First-principles data

Compound; Symmetry; Method; Crystallographic density Dx [g/cc]; Energy above the lowest-energy combination of other phases [meV per atom]; Crystal binding energy relative to isolated atoms [eV per atom]
orthorhombic (HPOCl3)(AsF6); Pnma; r2SCAN+rVV10; 2.68; 80; 3.47